crystal & symmetry & case & functional & result \\
\hline
rhombohedral Ga₃AlN₂P₂ & R3m & - & r2SCAN & lowest Γ-point phonon frequency excluding acoustic modes (imaginary reported as negative) 72.09 cm^-1 \\
W2SeS2Te & Cm & +1% uniaxial strain along [001] & rVV10 & lowest Γ-point phonon frequency excluding acoustic modes (imaginary reported as negative) 19.89 cm^-1 \\
monoclinic Au₃CuAg₂ & C2/m & uniaxially strained by +1.5% along [010] & PBEsol & electronic DOS in a window of about ±0.2 eV centered on the Fermi energy 0.262 states/eV per atom; E(ε) − E(0) 0.505 meV/atom; stress along the uniaxial loading direction (positive for tension) 0.705 GPa \\
rhombohedral BePbSSe & R3m & - & PBEsol & bulk modulus 24 GPa \\